Formula & Space group & System & Functional & Result & lab value \\
\hline
InNi₂Sn & P6₃/mmc & - & r²SCAN & a-axis lattice constant 4.255 Å; lattice constant c 8.135 Å; theoretical density 9.139 g cm⁻³; mean nearest-neighbour (NN) spacing 2.603 Å & - \\
ordered Ge₀.₅Si₀.₅C & R3m & +0.5% uniaxial strain along [0001] & r²SCAN & a-axis lattice constant 3.152 Å; lattice constant c 16.25 Å; theoretical density 4.443 g cm⁻³; mean nearest-neighbour (NN) spacing 1.776 Å; minimum distance from Ge to its nearest neighbors 1.969 Å; maximum first-shell bond length around germanium 1.969 Å & - \\
Au₂PtZn & Cmm2 & - & r²SCAN & a-axis lattice constant 4.066 Å; cell parameter along the b axis 4.069 Å; lattice constant c 7.695 Å; theoretical density 17.07 g cm⁻³; mean nearest-neighbour (NN) spacing 2.711 Å; average distance d_avg from Zn to the 12 nearest atoms 2.747 Å & - \\
Ge₂Si₃Sn & P3m1 & -1.6% uniaxial strain along [0001] & HSE & a-axis lattice constant 4.032 Å; lattice constant c 9.760 Å; theoretical density 4.208 g cm⁻³; mean nearest-neighbour (NN) spacing 2.412 Å; minimum distance from Si to its nearest neighbors 2.362 Å; maximum first-shell bond length around silicon 2.568 Å & - \\
ordered Sr₀.₅Ca₀.₅O & R-3m & - & r²SCAN & a-axis lattice constant 3.526 Å; lattice constant c 17.33 Å; theoretical density 4.264 g cm⁻³; mean nearest-neighbour (NN) spacing 2.473 Å; minimum Ca–neighbor distance d_min 2.449 Å & - \\
pyrite-type RuS₂ & - & at 3 GPa & r²SCAN & a-axis lattice constant 5.600 Å; theoretical density 6.247 g cm⁻³; mean nearest-neighbour (NN) spacing 2.229 Å; minimum distance from Ru to its nearest neighbors 2.347 Å; maximum first-shell bond length around ruthenium 2.347 Å; relative volume variation -1.572 % & RuS2 (laurite, Pa-3) at ambient pressure: density = 6.23 g/cm³ (calculated from X-ray cell); RuS2 (pyrite, Pa-3) at ambient pressure: a = 5.6 Å (298 K, X-ray diffraction) \\
Mn₂S₆Ti & P-3m1 & - & r2SCAN+rVV10 & a-axis lattice constant 3.378 Å; lattice constant c 16.92 Å; theoretical density 3.476 g cm⁻³; mean nearest-neighbour (NN) spacing 2.366 Å & - \\
WPt & Pmma & - & GGA-PBEsol & a-axis lattice constant 4.470 Å; cell parameter along the b axis 2.731 Å; lattice constant c 4.932 Å; theoretical density 20.90 g cm⁻³; mean nearest-neighbour (NN) spacing 2.731 Å & - \\